Calculations on Mg4In5Ga [P-1] with r2SCAN yield an imaginary part of the dielectric constant due to interband transitions at 0.5 eV of 171, an imaginary part of the dielectric constant due to interband transitions at 0.75 eV of 85, an imaginary part of the dielectric constant due to interband transitions at 1 eV of 62, an imaginary part of the dielectric constant due to interband transitions at 1.25 eV of 45, an imaginary part of the dielectric constant due to interband transitions at 1.5 eV of 33 and an imaginary part of the dielectric constant due to interband transitions at 2 eV of 20. With r2SCAN, we obtain for Mg2Ga4Ge [I4/mmm] an imaginary part of the dielectric constant due to interband transitions at 0.5 eV of 57, an imaginary part of the dielectric constant due to interband transitions at 0.75 eV of 45, an imaginary part of the dielectric constant due to interband transitions at 1 eV of 47, an imaginary part of the dielectric constant due to interband transitions at 1.25 eV of 49, an imaginary part of the dielectric constant due to interband transitions at 1.5 eV of 41 and an imaginary part of the dielectric constant due to interband transitions at 2 eV of 41.